Computed values

With r2SCAN meta-GGA, we obtain for Ca3Pd7As4 (C2/m) a calculated band-gap energy of 0.00 eV.
Calculations on Cs2RbScF6 (Fm-3m, No. 225) with r2SCAN meta-GGA yield a calculated band-gap energy of 7.61 eV.